DFT results

* orthorhombic hafnium dioxide (HfO$_2$) in Pca2$_1$, no. 29, (100)-oriented surface, 10.5-Å-thick slab: PW91 conduction band minimum below the vacuum level 2.91 eV; vs observed: HfO2 (phase not stated): electron affinity 2.5 eV
* hexagonal ordered In$_{0.5}$Ga$_{0.5}$Se in P6$_3$mc, no. 186, two-dimensional crystal, number of layers: 1: PBE+D3(BJ) (remark: doubtful) conduction band minimum below the vacuum level 4.22 eV
* (11$\bar{2}$0)-oriented wurtzite gallium monoarsenide surface, 10.2-Å-thick slab: RPBE conduction band minimum below the vacuum level 3.54 eV; vs observed: GaAs (F-43m): electron affinity 4.07 eV (p-type)
* orthorhombic antimony(III) selenide, two-dimensional crystal, number of layers: 1: HSE06@PBE conduction band minimum below the vacuum level 4.16 eV; vs observed: Sb2Se3 (Pnma): electron affinity 4.15 eV
* (010)-oriented orthorhombic CsNC surface in Amm2, no. 38, 17.2-Å-thick slab: DFT (r2SCAN) conduction band minimum below the vacuum level 1.23 eV
* monoclinic zinc tungsten oxide (ZnWO$_4$) in C2/c, no. 15, two-dimensional crystal, 2-layer-thick film: PBE+D3(BJ) conduction band minimum below the vacuum level 4.20 eV
* (110)-oriented chalcopyrite zinc germanium diphosphide surface, 7.7-Å-thick slab: DFT (PBE) conduction band minimum below the vacuum level 4.62 eV; vs observed: ZnGeP2 (I-42d): electron affinity 3.5 eV
* (11$\bar{2}$0)-oriented trigonal ordered Sn$_{0.5}$Ge$_{0.5}$ surface in P3m1, no. 156, slab thickness 4.3 Å, H-passivated: DFT (LDA) conduction band minimum below the vacuum level 3.66 eV